First-principles data

Crystal & Space group & System & Functional & Remark & Result \\
\hline
CF2 adsorbed at the bare (110) facet of RuO2 & - & coverage 0.85 per nm², intact & rev-vdW-DF2 & the same calculation in r2SCAN+rVV10 missed its lab check & adsorption energy (negative if bound) -2.79 eV \\
wurtzite AlN alloyed with Ca and Ti at 8.33% and 8.33% of the cation sites, respectively & - & (0001) film at -1% biaxial strain, one quasi-random Al40Ca4Ti4N48 cell, uniform polarization reversal through the layered hexagonal structure & r²SCAN+rVV10 & - & mean travel of the anions relative to the cations 1.198 Å; effective charge of an anion over its travel -2.98 e \\
wurtzite beryllium oxide & P6_3mc & selenium substitutional on oxygen & DD-RSH-CAM & an unsure finite-size correction; the carriers may be the host's own; a charge may not be stable; the host's gap may be too wide & transition level above valence band (+6/+4) 1.81 eV; transition level below conduction band (+6/+4) 9.85 eV \\
C-type yttria & - & complex of a zirconium substitutional on yttrium and an oxygen interstitial, in its lowest form at each charge & r2SCAN meta-GGA & not checked against measurements & relaxation volume (charge +1, Fermi level at the valence band top) 0.7 Å³; relaxation volume (charge +1, Fermi level at the conduction band bottom) 5.0 Å³; slope of the formation energy with tensile biaxial strain in the (001) plane (charge +1, Fermi level at the valence band top, minimum over orientations) -48 meV/%; slope of the formation energy with tensile biaxial strain in the (001) plane (charge +1, Fermi level at the valence band top, maximum over orientations) 30 meV/%; slope of the formation energy with tensile strain under uniaxial stress along [110] (charge +1, Fermi level at the valence band top, minimum over orientations) -65 meV/%; slope of the formation energy with tensile strain under uniaxial stress along [110] (charge +1, Fermi level at the valence band top, maximum over orientations) 42 meV/% \\
isolated slab with 8 metal-atom layers built from bulk P42/nmc HfO2 in the (112) orientation & - & indexed on a 3.6 × 3.6 × 5.2 Å cell, with 4 H2O taken up on each face per 36 Å² cell & PBEsol on r²SCAN+rVV10 geometries & not checked against measurements; it may have no barrier to the lower form; only metastable & energy relative to the bulk monoclinic (P21/c) phase and free H2O at 0 K -58.1 meV per cation \\
polar o-phase (Pca21) HfO2(001) with RhAl(110) top and bottom contacts shorted together & - & 8 cation planes thick, CsCl-type RhAl strained to fit the film, abrupt single-domain model, polarization counted from cubic fluorite, polarized from bottom to top, with one O moved from the film's outermost layer into the electrode at the bottom interface, one per 79 Å², neutral cell & r²SCAN+rVV10 & not checked against measurements; an electrode reconstructed & number of electrons that the defect gives the bottom electrode's own atoms (Bader) -0.56; number of electrons that the defect gives the top electrode's own atoms (Bader) -0.07; Bader charge of the moved O -1.52 e; depth of the moved O past the electrode's first metal plane 1.03 Å \\
isolated slab with 8 metal-atom layers built from bulk P42/nmc Hf0.5Zr0.5O2 in the (100) orientation & - & indexed on a 3.6 × 3.6 × 5.2 Å cell, Hf and Zr in alternate planes, with 5 H2O taken up on each face per 37 Å² cell & one-shot HSE06 on r²SCAN+rVV10 orbitals and geometries & the same calculation in r2SCAN+rVV10 missed its lab check; the bare film is only metastable; it may have no barrier to the lower form; only metastable & energy change from the bare film (per H2O taken up, negative if favorable) -0.985 eV \\
iPrOH adsorbed on bare GaN(10-10) & - & coverage 1.01 per nm², intact & r²SCAN+rVV10 & not checked against measurements; at best metastable, as a reacted form is lower in r2SCAN+rVV10 & adsorption energy (negative if bound) -1.82 eV \\
α-cristobalite SiO2(101) with 4.9 single silanols per nm² & - & C atom (in C12H21O5Ti; bonded to 3 H and C; C-C 1.49 Å) of the adsorbed product of the step O-Ti(C5Me5)(OMe)2* + O3 → O-Ti(OMe)2(C5Me5O3)* (earlier: Ti(C5Me5)(OMe)3 binds at O-H and loses OMe as MeOH), coverage 0.61 per nm² & r²SCAN on r²SCAN+rVV10 geometries & the product may have lower forms & Bader charge of C (ground state) 0.03 e; Bader charge of C (with the core hole, counting its charge) -1.12 e; adsorbate's gain of Bader electrons with the core hole (which overstates the charge transfer) 0.11 \\
zirconium disilicide & Cmcm & one He atom captured by the Si monovacancy, the lowest of the inequivalent Si sites, He next to 4 Zr and 6 Si, including the vacancy's formation, He taken from He gas, removed Si referred to the pure element & r²SCAN+rVV10 on rescaled r²SCAN geometries & not checked against measurements & solution energy (without zero-point energy) 2.24 eV; solution energy (with zero-point energy from r2SCAN) 2.30 eV \\
gas-phase dissociative ionization e⁻ + VEt3(OH) → VEt3⁺ (rearranged) + OH + 2 e⁻ & - & - & r²SCAN-D4//ωB97X-D3(BJ) & not checked against measurements & thermochemical threshold energy at 0 K 10.50 eV \\
ferroelectric Pca2_1 Hf0.5Zr0.5O2(001) film sandwiched between O-terminated RuO2(100) electrodes under short-circuit conditions & - & 8 cation planes thick, ordered alloy, rutile RuO2 strained to fit the film, abrupt single-domain model, polarization counted from cubic fluorite, with 1 O removed for each outermost cation at its top interface, polarized toward the top interface & spin-polarized r²SCAN+rVV10 on geometries relaxed without spin & the same calculation in HSE06 missed its lab check; an electrode reconstructed & electron barrier (interface that the polarization points away from) 3.56 eV; electron barrier (interface that the polarization points toward) 2.28 eV; hole barrier (interface that the polarization points away from) 1.06 eV; hole barrier (interface that the polarization points toward) 2.34 eV \\
Si(110), with one H on each top Si atom & - & etch step H2O2(g) → H2O (near the surface, with no covalent bond to it) + O (on the site's own Si and its neighbour H), with the surface's Si-H (the named bond) parted (the first reaction of H2O2 near the Si-H end group's bond of (*Si)(*SiH)2SiH), 1.25 nm² cell & rev-vdW-DF2//r²SCAN+rVV10 & not checked against measurements & adsorption energy before reaction (negative if bound) -0.20 eV; reaction energy (from the separated reactants to the product) -4.24 eV \\
parallel-plate capacitor of wurtzite-type Ga0.67Sc0.33N(0001) with both Pd(111) plates grounded & - & 8 cation planes thick, ordered alloy with zigzag chains of the rarer cation, fcc Pd strained to fit the film, abrupt single-domain model & PBEsol with a finer k-mesh on r²SCAN+rVV10 geometries & the same calculation in r2SCAN+rVV10 missed its lab check; includes any change in the interface's bonding & change in the electron barrier on polarization switching (pointing away from the electrode minus toward it) 0.16 eV \\
amorphous Sc2O3 & - & one Ar atom, at one cell's lowest site, centred 0.81 Å from the nearest atom of the undisturbed glass, closest contact Ar to O 2.64 Å & PBE0-D3(BJ) on r²SCAN+rVV10 geometries & not checked against measurements; a learned potential made the glass; bonds of the glass change & solution energy (from the free gas, negative if bound) 2.15 eV \\
titanium monosilicide & Pnma & cobalt substitutional on silicon & RPBE on r²SCAN geometries & not checked against measurements & solution energy (against bulk Co and bulk Si) 1.03 eV \\
clean (001)-oriented C54 TiSi2 surface & - & C atom (in C3CoO3; bonded to O and Co, and to Ti of the surface; one of 2 alike) of reacted Co(CO)3(NO) (split into C3CoO3 (on Si and Ti), N (on Si and Ti) and O (on Si and Ti)), coverage 0.64 per nm² & PBEsol ΔSCF on r²SCAN+rVV10 geometries & not checked against measurements; the thin slab distorts; the surface is metastable, as it has a lower form; other products may be lower & core-level C 1s binding-energy shift (relative to C bonded to O and Co in gaseous Co(CO)3(NO), after adding the adsorbate-free surface's work function) -3.78 eV \\
interphase-boundary diffusion of Mo along coincidence-matched Cu(111)/β-Si3N4(0001) & - & matched at 9:1 surface cells, rotated by 0°, Si3N4 strained by -0.3% and -0.3% & DFT (PBEsol) & the same calculation in r2SCAN missed its lab check; an idealized interface & migration barrier of the pair of substitutional Mo and a vacancy on Cu sites (along [-101]) 1.41 eV; migration barrier of the pair of substitutional Mo and a vacancy on Cu sites (along [1-21]) 1.41 eV; migration barrier of the Mo interstitial or interstitialcy (along [-101]) 1.82 eV; migration barrier of the Mo interstitial or interstitialcy (along [1-21]) 1.82 eV \\
nickel segregated at the Mo(110)∥N-terminated wz-AlN(000-1) coincidence interface & - & one solute atom per 0.84 nm², matched at 6:5 surface cells, rotated by 19.5°, AlN strained by 1.4% and -0.6% & RPBE & not checked against measurements; an idealized interface, with no sites tried inside the AlN & segregation energy from a substitutional site in bulk Mo (negative if bound) (most stable site) -0.96 eV \\
clean (0001) surface of hexagonal La2O3 & - & C atom (bonded to 2 O and C, and to O and La of the surface) of intact adsorbed acetic acid, coverage 0.83 per nm² & HSE06 ΔSCF on r²SCAN+rVV10 geometries & not checked against measurements; at best metastable, as a reacted form is lower; a little less sure, as it converged slowly & core-level C 1s binding-energy shift (relative to C bonded to 2 O and C in gaseous AcOH) -2.15 eV \\
cubic diamond (carbon) & - & complex of a substitutional beryllium dopant and a substitutional tin dopant, charge -1, spin 1/2, about C3v symmetry, nucleus: Be with 6 C at 1.62 to 2.06 Å and 1 Sn at 1.96 Å, part of the defect and with the most spin & HSE06 hybrid DFT & - & isotropic ⁹Be hyperfine coupling a -38.5 MHz; axial ⁹Be hyperfine coupling b (A∥ = a + 2b) -4.24 MHz; quadrupole coupling eQVzz/h of ⁹Be 1.70 MHz; field-gradient asymmetry η 0.00; net spin on the atom (in its Voronoi cell) 0.219 electrons; net s spin on the atom (in its PAW sphere) 0.027 electrons \\
reaction Rh(MeCp)(chd)* → Rh(cyclo[CH2CHCHCHCHCH])(MeCp)* + H* on Rh(111) & - & chd: 1,3-cyclohexadiene & harmonic transition-state theory on r²SCAN+rVV10//rev-vdW-DF2 & the same calculation in rev-vdW-DF2 missed its lab check on barriers; an adsorbate's ring lies on the surface, and has nearly left its metal; the slab's lower magnetic state isn't used & log10 of the backward rate constant in s⁻¹ (300 °C, per site at unit coverages) -16.2 \\
Mo(110), with half a layer of O in threefold hollows (2×1) & - & surface Mo atom (bonded to 2 O and 10 Mo, and to Cl of the adsorbate; 1.1 Å below the adsorbate-free surface's top heavy atom; one of 2 alike) beside intact adsorbed WCl5, coverage 0.89 per nm² & r²SCAN on r²SCAN+rVV10 geometries & partly dissociated, with a bond stretched by over 18%; at best metastable, as a reacted form is lower; may include a change of magnetic state & Bader charge of Mo (with the core hole, counting its charge) 0.23 e \\
amorphous Ga-Zn oxide (Ga:Zn = 5:1) & - & O atom (bonded to 3 Ga; 3.77 Å from the defect) at an O vacancy holding one H (charge +1; as H on metal; the missing O was bonded to 3 Ga; nearest metals Ga at 1.9 Å, Ga at 2.0 Å, Ga at 2.3 Å, Ga at 3.4 Å and Ga at 3.4 Å) & HSE06 on r²SCAN geometries & such values missed their lab check; a learned potential made the glass & quadrupole coupling C_Q of ¹⁷O 6.25 MHz \\
amorphous indium zinc oxide with an atomic In:Zn ratio of 5:1 & - & O atom (of a hydroxyl; neighbours In at 2.13 Å (which has 6 O), In at 2.29 Å (5 O), In at 2.36 Å (6 O); H at 0.968 Å; 0.97 Å from the defect) at interstitial H (charge +1; as a hydroxyl; nearest metals In at 2.5 Å, In at 2.6 Å, In at 2.7 Å, In at 2.8 Å and In at 3.2 Å) & HSE06 on r²SCAN geometries & such values missed their lab check; a learned potential made the glass & quadrupole coupling C_Q of ¹⁷O -6.33 MHz; field-gradient asymmetry η 0.65 \\
amorphous gallium zinc oxide with an atomic Ga:Zn ratio of 2:1 & - & O atom (bonded to 3 Ga; 3.55 Å from the defect) at interstitial H (charge +1; as a hydroxyl; nearest metals Ga at 2.3 Å, Zn at 2.4 Å, Ga at 2.5 Å, Ga at 2.5 Å and Zn at 2.6 Å) & r2SCAN meta-GGA & such values missed their lab check; a learned potential made the glass & quadrupole coupling C_Q of ¹⁷O 6.22 MHz; field-gradient asymmetry η 0.07 \\
W impurity at a Σ19 [1-10](331) symmetric tilt GB in fcc Cu & - & one solute atom per 1.11 nm² & DFT (PBEsol) & the same calculation in r2SCAN missed its lab check & segregation energy from a substitutional site in bulk Cu (negative if bound) (most stable site) -0.39 eV \\
clean Ir(111) & - & Cl atom (bonded to In, and to Ir of the surface; one of 2 alike) of intact adsorbed InCl3, coverage 0.98 per nm² & RPBE ΔSCF on r²SCAN+rVV10 geometries & not checked against measurements; at best metastable, as a reacted form is lower & core-level Cl 2p3/2 binding-energy shift (relative to Cl bonded to In in gaseous InCl3, after adding the adsorbate-free surface's work function) -2.61 eV \\
calcium-doped wurtzite ZnS (33.3% of cation sites) & - & stress-free, one quasi-random Zn32Ca16S48 cell, single domain & r²SCAN+rVV10 & not checked against measurements & piezoelectric constant d33,f of a clamped film (along c) 18.14 pm/V \\
the reaction Hf(CH3O)(MeCp)2(NH3)* → Hf(CH3OH)(MeCp)2(NH2)* on Hf/N-terminated HfN(100) & - & - & RPBE//rev-vdW-DF2 & this method puts whole depositions too far uphill & reaction energy (each species adsorbed separately) 0.43 eV \\
low-density amorphous structure of InGaZnO4 at 4.75 grams per cubic centimetre & - & O atom (bonded to 2 Ga and 1 Zn; 2.56 Å from the defect) at an O vacancy holding one H (charge -1; as H on metal; the missing O was bonded to 2 In, 1 Ga and 1 Zn; nearest metals In at 1.7 Å, Ga at 2.0 Å, In at 2.4 Å, Zn at 2.7 Å and Zn at 3.4 Å) & HSE06 on r²SCAN geometries & such values missed their lab check; a learned potential made the glass; it may ionize in a larger cell; metals trap two of the electrons, and in HSE06 such forms are almost never as stable as charge +1 & quadrupole coupling C_Q of ¹⁷O 4.21 MHz \\
purple plague & Fm-3m & vacancy-assisted osmium migration, on Al's site, paired with a vacancy of Al & optB86b-vdW on r²SCAN geometries & not checked against measurements; activation energies built on it missed their lab check & migration barrier (in all three dimensions) 2.32 eV; top of the highest hop in which the guest moves (above the lowest guest-vacancy pair) 2.32 eV \\